At the Slack's formula on r2SCAN's elastic constants level, N$_6$Si$_2$Sr$_5$ [C2/c] shows a κ$_L$ (Slack, 300 K) of 2.6 W m-1 K-1. At the r2SCAN+U, with independent particles level, YBiCr2O8 [F222] (gap: own, wavelength: 365, period: 100, width: 30, height: 150) shows a film RI at 365 nm of 2.50 and a film k at 365 nm of 0.41. According to r2SCAN0, ordered Mg$_{0.75}$Hg$_{0.25}$Te [P$\bar{4}$3m] has a calculated direct band gap of 2.85 eV, a calculated electronic band gap E$_g$ with SOC included of 2.56 eV, a density of 4.83 g/cm^3 and an energy above the convex hull of competing phases of 8 meV atom⁻¹. According to AMSET without the carriers' screening of phonons (r2SCAN's bands fitted to HSE06's, with spin-orbit coupling), As$_2$BaIn$_2$ [P2/m] (temperature: 300, bands: hse06, carriers: electrons, doping: 18) has an AMSET-calculated Seebeck coefficient α at n$_e$ = 10¹⁸ cm⁻³ and 300 K of -227 μV/K, a maximum n-type power factor at 300 K (AMSET) of 4.3 μW/(cm K²), a (S²σ)_max along the best-performing axis (n-type, T = 300 K, AMSET) of 6.2 μW/(cm K²), an n-type power factor anisotropy at 300 K (AMSET, best-axis peak over worst-axis value at the same doping) of 3.7 and a zT_max (n-type, 300 K, assumed κ$_{lat}$) of 0.12. According to r2SCAN+DMFT at 600 K with a fixed double counting, paramagnetic, from the conductivity under 0.5 eV, GaGeMn$_2$ [I4mm] has a plasma energy ħω_p from σ$_1$(ω) below 0.5 eV in dynamical mean-field theory of 3.19 eV. At the HSE level, rutile palladium(II) fluoride [P4$_2$/mnm] shows a maximum local moment m$_{max}$ of 1.44 μ_B, a saturation magnetization of 0.00 T and an energy by which FM order is favored over the best competing order of -75 meV per magnetic atom. According to r²SCAN, BCo$_6$Th$_2$ [Fm$\bar{3}$m] has a maximum local moment m$_{max}$ of 0.64 μ_B, a saturation magnetization of 0.24 T, a magnitude of the spin polarisation P at the Fermi energy of 69 % and an energy by which FM order is favored over the best competing order of 47 meV per magnetic atom. According to r²SCAN, Al$_3$RuSi$_2$Y$_3$ [P$\bar{6}$2m] has a volume of 19.4 Å^3/atom. According to r²SCAN, N$_2$YZr$_2$ [Immm] has a phonon-limited resistivity along the most conductive direction at 300 K of 28.34 uOhm cm. At the r²SCAN level, the (114) surface of D023 ZrAl3 [I4/mmm] shows a WF of 4.26 eV. Experimentally, ZrAl3 (phase not stated) has a work function of 3.31 eV (1400 K, approximate). According to AMSET without the carriers' screening of phonons (r2SCAN's bands fitted to HSE06's, with spin-orbit coupling), CaCu$_2$O$_4$ [I4$_1$/a] has an AMSET electron drift mobility at T = 900 K of 3 cm²/Vs, a maximum n-type power factor at 900 K (AMSET) of 7.4 μW/(cm K²), a thermoelectric power from AMSET for 10¹⁹ electrons/cm³ at 900 K of -514 μV/K, a zT_max (n-type, 900 K, assumed κ$_{lat}$) of 0.55, a μ$_e$ (AMSET, 900 K, second-best axis) of 4 cm²/Vs and a Fröhlich scattering rate for electrons in the pristine material at 900 K of 200.4 per ps. At the the Boltzmann equation for a metal (r2SCAN, scaled by Ziman's formula, with PBEsol's spin-orbit correction) level, CuPt$_7$ [Fm$\bar{3}$m] shows an electrical resistivity due to phonon scattering at 77 K in the Ziman approximation, using r2SCAN with any correction for spin-orbit interaction of 2.76 uOhm cm. At the r2SCAN, under hydrostatic pressure level, BPSi$_2$ [I$\bar{4}$2d] shows a bulk modulus from hydrostatic compression of 126 GPa. According to r2SCAN+rVV10, Ge$_3$Te$_4$(01$\bar{1}$5) [R$\bar{3}$m] has a surface energy γ of 0.36 J m-2. At the r2SCAN+U level, Al$_4$Cr$_2$O$_9$ [P$\bar{3}$c1] shows a volume of 8.9 Å^3/atom. According to strained cells' stresses (r2SCAN), BrCd$_2$Sb [I$\bar{4}$2d] has a longitudinal (P-wave) modulus fed into AMSET of 38 GPa.